(010)-oriented CsThS2F surface (P21/m, monoclinic), 8.4 Å thick by HSE12 -> computed band gap 3.73 eV
LaCuO3 (Pbcm), (010) surface, 6.3 Å film by HSE06 -> ionization potential 5.69 eV
RhPt5 (Cmmm), (100) surface, 3.9 Å film by PBEsol (remark: doubtful) -> density of states within about 0.2 eV of the Fermi level 1.614 states/eV per atom
SnPtS2Te2 (P3m1, trigonal) by r2SCAN+rVV10 -> density of states within about 0.4 eV of the Fermi level 0.251 states/eV per atom
La2Pd5Zn2 (P4/mmm, tetragonal), Ba substitutional on La (Ba_La) (16-fold site), substitution level 1/8 by r²SCAN -> density of states within about 0.4 eV of the Fermi level 0.395 states/eV per atom
enargite-type Cu3SbS4, Ti substitutional on Sb (Ti_Sb), substitution level 1/4 by PET-OMAD-S (machine-learned potential) -> substitution energy -3.07 eV
AuInSn (P63mc, hexagonal), neutral In vacancy (V_In), 24-site supercell, all Δμ = 0 relative to the elemental phases by r²SCAN -> formation energy 0.47 eV
Co2PtNi3 (Amm2, orthorhombic) by EAM (force field) -> bulk modulus 190 GPa
SrAl3Si (I4mm, tetragonal), neutral Al vacancy (V_Al) (4-fold site), calculated in a cell of 45 atoms by r2SCAN+SOC -> density of states within about 0.4 eV of the Fermi level 0.328 states/eV per atom
Cs5AuAs2 (R-3m, rhombohedral), Ni substitutional on Au (Ni_Au), substitution level 1/4 by PBEsol -> substitution energy 1.44 eV
Pt3Ni5GeSi3 (Pm, monoclinic), neutral Pt vacancy (V_Pt) (14-fold site), 24-site supercell, all Δμ = 0 relative to the elemental phases by PBEsol (remark: doubtful: a label or description may not fit the structure that was computed) -> formation energy 1.41 eV
(001)-oriented CsIF surface (I4/mmm, tetragonal), 10.5 Å thick by EV93 -> work function 5.78 eV
(010)-oriented KNa2P surface (Pmmn, orthorhombic), 16.0 Å thick by r²SCAN -> surface energy 0.34 J/m2
ZrBrCl, sheet by PBEsol -> ionization potential 4.41 eV
Rb4ZnP2 (R-3m, rhombohedral) by PBEsol -> formation energy -0.35 eV/atom
Ag3Ga2AlSe6 (I-4, tetragonal), Sn substitutional on Ga (Sn_Ga) (site 2 of 3), substitution level 1/4 by SCAN+rVV10 (remark: doubtful: the moment doesn't fit the electron count, so bands are partly filled on this k-mesh) -> net spin moment of the cell 0.780 μB, largest spin moment on one atom 0.143 μB
Ge5Si2C (Cm), neutral Ge-on-Si antisite (site 2 of 2), 32-atom cell by SOGGA11 -> density of states within about 0.4 eV of the Fermi level 0.103 states/eV per atom
(010)-oriented Ga2Si2O7 surface (P21/c, monoclinic), 4.7 Å thick by BEEF-vdW -> ionization potential 7.69 eV
Ti3PdNi3P4 (Pm, monoclinic) by PBEsol+DMFT -> largest lasting moment of a d shell in the paramagnet 0.088 μB, largest instantaneous moment of a d shell 1.610 μB, mass enhancement of the quasiparticles 1.185
(010)-oriented W2Mo2Co surface (Cm, monoclinic), 4.7 Å thick by HSE06 -> density of states within about 0.2 eV of the Fermi level 0.502 states/eV per atom, spin polarisation near the Fermi level -12.84 %, largest spin moment on one atom 1.950 μB
NbNiAl2 (P4/mmm, tetragonal) by WC -> density of states within about 0.2 eV of the Fermi level 0.454 states/eV per atom, mean Fermi velocity 4.273 10⁵ m/s
Pt6AgAu3Cu4 (P1, triclinic) by PET-OMAD-S (machine-learned potential) -> volume 14.5 Å³/atom
Ca3LaTi4O12 (Pm, monoclinic), F substitutional on O (F_O) (site 4 of 8), substitution level 1/24 by r²SCAN -> lattice constant a 5.430 Å, lattice constant b 7.756 Å, lattice constant c 5.486 Å, mean distance from the doped site to its 2 nearest neighbours 2.124 Å, change in volume per atom 0.760 %
Ba2ScPd4Sb3 (C222, orthorhombic), Sr substitutional on Ba (Sr_Ba), substitution level 1/6 by HSE06 -> density of states within about 0.4 eV of the Fermi level 0.421 states/eV per atom
MgCdTa2Cu8 (P-4m2) by r²SCAN -> density of states within about 0.4 eV of the Fermi level 0.625 states/eV per atom, energy of mixing from MgTaCu4 and CdTaCu4 in the F-43m structure -3.700 meV/atom
(111)-oriented L12 Pd3Ag surface, 11.3 Å thick by r2SCAN+SOC (remark: doubtful) -> density of states within about 0.2 eV of the Fermi level 1.140 states/eV per atom
(110)-oriented Nb5Pd4Au surface (P4/mmm, tetragonal), 7.9 Å thick by LDA (remark: doubtful: it includes the strain energy of another functional's geometry) -> surface energy 2.63 J/m2
PdCu6 (R-3m), Pt substituting for Cu (site 3 of 3), 1 in 24 by r²SCAN -> substitution energy -0.58 eV
(001)-oriented RhPtPd4 surface (C2/m, monoclinic), 4.2 Å thick by HSE12 -> computed band gap 0.00 eV
CoPtSi (P4/nmm, tetragonal) by SevenNet-l3i5 (machine-learned potential) -> volume 12.9 Å³/atom
Ca2Mg3Ga (R-3m, rhombohedral), Si substitutional on Ga (Si_Ga), 25% Si-doped by r²SCAN -> lattice constant a 5.989 Å, lattice constant c 14.76 Å, mean distance from the doped site to its 6 nearest neighbours 2.989 Å, change in volume per atom -0.896 %
(11-20)-oriented ZrAuCu surface (P-6m2, hexagonal), 13.4 Å thick by PBEsol -> density of states within about 0.2 eV of the Fermi level 0.854 states/eV per atom